Crystal  Case  Theory  Remark  Segregation energy at the most stable site, relative to a substitutional site in bulk Cu (negative = favorable segregation) [eV]
Mn solute at the Σ3 (111)[1-10] STGB in fcc Cu  solute coverage of one atom per 0.66 nm²  RPBE  the same calculation in r2SCAN missed its lab check  0.02